Simulation summary

At the PET-OMat-S (machine-learned potential) level, Ge3 N8 Si3 in R3 shows a bulk modulus of 217 GPa.